Calculated properties

When K2AlTlTe4 (space group I-42m) is calculated with PET-OMAD-S+D3(BJ) (machine-learned potential), the volume is 29.9 Å³ per atom.